Calculated properties

Ga2O3 in C2/m was studied in PET-MAD-S 1.6 (machine-learned potential), where its volume per atom equals 11 Å³ per atom.
Within PBEsol+SOC, RuCuZn2 in P4/mmm is found to have a density of electronic states g(E) within roughly 0.2 eV on either side of the Fermi level of 0.404 states/eV per atom and a mean Fermi speed of 4.393 10⁵ m/s.
Sn6Ge7Pb3 in Pm (at 2 GPa) was studied in PET-OMAD-S (machine-learned potential), where its volume per atom equals 29 Å³ per atom.
Within DFT-PBEsol, AgAuNiIn in P3m1 is found to have a lowest optical-branch frequency at the BZ center (negative for an imaginary mode) of 53.95 1/cm.
Within DFT-HSE06, Ag2CdSiS3Te in Cm (+0.8% biaxial strain in the (001) plane) is found to have an electron effective mass of 0.19 m_0.
Ta₂WS₄Se₂ in P6̄m2 ((0001) in-plane biaxial strain of -4.5%) was studied in r2SCAN+D3(BJ), where its cell parameter a equals 3.165 Å, its c equals 19.38 Å, its mass density equals 8.216 g/cc, its avg. NN distance r_NN equals 2.456 Å, its distance from tantalum to the closest atom in its first coordination shell equals 2.429 Å and its longest Ta bond length in the first coordination shell equals 2.433 Å.
Within GW (G0W0 from PBEsol), Hg₄CdMgSe₂Te₄ in C2 is found to have a calculated E_g of 2.1 eV.
Ga₂Co₂Ca in I4/mmm (with the lattice vectors of CaCo₂Si₂) was studied in MS0, where its density of electronic states g(E) within roughly 0.2 eV on either side of the Fermi level equals 0.586 states/eV per atom.